Calculated properties

DFT (r2SCAN) gives an O atom (neighbours Zn at 1.91 Å (which has 5 O), Zn at 2.03 Å (3 O), In at 2.09 Å (5 O), Zn at 2.36 Å (5 O); 2.6 Å from the defect) at interstitial H (charge -1; as H on metal; nearest metals Zn at 1.6 Å, In at 1.8 Å, Zn at 3.0 Å, Ga at 3.2 Å and In at 3.3 Å) in amorphous phase of InGaZnO4 (270 K/ps quench) (remark: such values missed their lab check; a learned potential made the glass; usually not the lowest form at this charge; includes a lasting rearrangement of the glass) a ¹⁷O C_Q of 3.84 MHz and a quadrupolar asymmetry parameter η_Q of 0.51.